DFT results

Within r²SCAN, the (100) facet of orthorhombic ruthenium monophosphide [Pnma, #62] (5.5 Å film) is found to have an E$_{vac}$ − E$_{F}$ of 5.01 eV.
Within PBE, fcc metallic silver is found to have a density of states within about 0.2 eV of the Fermi energy of 0.275 states/eV per atom and an average Fermi velocity of 13.92 10⁵ m/s.
Within optB88-vdW, the (100) facet of orthorhombic Ni$_{3}$Ta [Pmmn, #59] (6.4 Å film) is found to have a density of states within about 0.2 eV of the Fermi energy of 0.455 states/eV per atom.
Within PBE+D3, the (11$\bar{2}$0) facet of wurtzite gallium monoarsenide [P6$_{3}$mc, #186] (8.0 Å film) is found to have a VBM depth below vacuum of 5.03 eV. Experimentally, GaAs (F-43m) has an ionisation energy of 5.4 eV (clean surface prepared in UHV, approximate).